| crystal | case | functional | remark | initial-state oxygen 1s core-electron binding energy minus its mean value in the film without defects [eV] | initial-state O 1s core-level shift (CLS) from the same atom's binding energy in the pristine structure [eV] |
|---|---|---|---|---|---|
| amorphous InGaZnO$_{4}$ cooled from the melt at 270 K/ps | O atom (bonded to 2 In, 1 Ga and 1 Zn; 2.82 Å from the defect) at an O vacancy holding two H (charge +2; as one H on metal and a hydroxyl; the missing O was bonded to 2 Ga and 1 Zn; nearest metals Ga at 1.8 Å, Zn at 1.9 Å, Ga at 2.4 Å, In at 2.8 Å and Zn at 3.6 Å) | DFT-r2SCAN | not checked against measurements; a learned potential made the glass; includes a lasting rearrangement of the glass; without the cell's charged background, about 0.2 eV higher per unit of positive charge; with the core hole its sign may differ | 0.96 | 0.73 |